Calculated properties

Within vdW-DF2, MoF₆ on the clean TiN(111) surface, Ti-terminated (coverage 1.08 × 10¹⁴ cm⁻², molecular state) (remark: at best metastable, as a reacted form is lower in r2SCAN+rVV10) is found to have a shortest F-Ti bond length between adsorbate and surface of 1.96 angstrom.